First-principles data

Calculations on Ho$_{2}$CCl$_{2}$ [R-3m, No. 166] (carriers: electrons, level: amset-hse06, length: 12, thickness: 3, oxide: 0.7, gates: 2, supply: 0.6, off: -8, mobility: 88.2, mass: 0.407, states mass: 2.26) with hybrid DFT (HSE06) yield a rate at which polar phonons scatter the channel's electrons of 59.2 per ps.